Calculated properties

rev-vdW-DF2 predicts that TiF4 adsorbed on Al-terminated Al3Ti(110) precovered with 3.6 CH3CH(CH2)CH3 per nm² (1.4 nm² cell) (remark: this method missed its lab check on clean surfaces) has a binding energy to the surface (negative if bound) of -1.45 eV and a ΔΔE_ads vs. clean surface (positive = weaker binding) of 0.89 eV.
r²SCAN+rVV10 predicts that NH2/β-Si3N4(10-10) (clean surface) (molecular adsorption, coverage 0.76 nm⁻²) (remark: not checked against measurements; a bond of the surface opens) has a ΔE_ads (negative means binding) of -4.75 eV.
RPBE//rev-vdW-DF2 predicts that Si2H6 on Mo(110) in the presence of preadsorbed acac (2.3 ligands/nm²) (1.75 nm² cell, acac: acetylacetonate) (remark: the same calculation in rev-vdW-DF2 missed its lab check on clean surfaces; it may split as it lands; the layer has a lower arrangement that the search missed) has a binding energy to the surface (negative if bound) of -0.14 eV.
rev-vdW-DF2//r²SCAN+rVV10 gives CO2 adsorbed on germanium (100)-(2×1) with one OH and one H on every dimer, the OH groups lined up on the same side of the row (molecular adsorption, coverage 0.78 nm⁻²) (remark: not checked against measurements) a ΔE_ads (negative means binding) of -0.27 eV.
vdW-DF2 predicts that Cp2Ru on a clean Pd(111) surface (molecular adsorption, coverage 0.95 nm⁻²) (remark: the same calculation in r2SCAN+rVV10 missed its lab check; partly dissociated, with a bond stretched by over 18%) has a ΔE_ads (negative means binding) of -0.29 eV.
HSE06-D3//r²SCAN+rVV10 gives SiMe2(NMe2)2 adsorbed on bare MgO(100) (molecular adsorption, coverage 0.71 nm⁻²) (remark: not checked against measurements) a ΔE_ads (negative means binding) of -1.26 eV.
rev-vdW-DF2//r²SCAN+rVV10 gives Ru(EtCp)2 adsorbed on amorphous HfO2 with 6.7 F per nm² (molecular adsorption, coverage 0.84 nm⁻²) (remark: not checked against measurements; one small patch, and a learned potential made the glass; the surface is metastable, as it has a lower form) a ΔE_ads (negative means binding) of -1.11 eV.
vdW-DF2 gives Ta(NtBu)(NEt2)3 adsorbed on bare Pt(111) (molecular adsorption, coverage 0.60 nm⁻²) (remark: the same calculation in r2SCAN+rVV10 missed its lab check) a ΔE_ads (negative means binding) of -1.51 eV.
RPBE-D3//r²SCAN+rVV10 gives CH4 on unpassivated Si(111) (2×2) with adatoms and rest atoms (molecular adsorption, coverage 0.65 nm⁻²) (remark: the same calculation in r2SCAN+rVV10 missed its lab check) a ΔE_ads (negative means binding) of -0.16 eV.
r²SCAN+rVV10 in VASP predicts that Co(CO)3(NO) adsorbate on TiN(111) capped with a saturated NH layer in place of the next N layer (molecular adsorption, coverage 1.08 nm⁻²) (remark: not checked against measurements; an idealized termination) has a ΔE_ads (negative means binding) of -0.56 eV.
optB88-vdW//rev-vdW-DF2 predicts that CH3CH2OH on Rh(111) in the presence of preadsorbed acac (1.9 ligands/nm²) (1.57 nm² cell, acac: acetylacetonate) (remark: the same calculation in rev-vdW-DF2 missed its lab check on clean surfaces) has a binding energy to the surface (negative if bound) of -1.01 eV.
RPBE//rev-vdW-DF2 predicts that adsorbed SiH3N(CH3)2 on the mixed Ru/Si-terminated (110) surface of CsCl-type RuSi with a precoverage of 7.2 Cl atoms per nm² (in-plane cell area 0.97 nm²) (remark: the same calculation in rev-vdW-DF2 missed its lab check on clean surfaces; the surface itself rearranges; the layer rearranges into a higher form than its reference, and a lower one may exist) has a binding energy to the surface (negative if bound) of 0.27 eV.
r²SCAN+rVV10//rev-vdW-DF2 gives CH3 adsorbed on Ir(211) precovered with 1.6 (Cp) per nm² (1.82 nm² cell) (remark: the same calculation in rev-vdW-DF2 missed its lab check on clean surfaces) a binding energy to the surface (negative if bound) of -2.61 eV.
r²SCAN+rVV10 gives N(SiH3)3 (TSA) adsorbed on clean In0.5Ga0.5As(110) (molecular adsorption, coverage 0.69 nm⁻²) (remark: this method missed its lab check; the alloy is an ordered stand-in) a ΔE_ads (negative means binding) of -0.77 eV.
HSE06-D3//r²SCAN+rVV10 gives W(NtBu)2(NMe2)2 adsorbed on fluorinated wurtzite ZnO(10-10), with 11.9 F per nm² (molecular adsorption, coverage 0.50 nm⁻²) (remark: not checked against measurements; the surface is metastable, as it has a lower form; a bond of the surface opens) a ΔE_ads (negative means binding) of -2.21 eV.
r²SCAN+rVV10 gives SiH3(NMe2) adsorbed on bare zinc-blende ZnS(110) (molecular adsorption, coverage 0.82 nm⁻²) (remark: this method missed its lab check) a ΔE_ads (negative means binding) of -1.01 eV.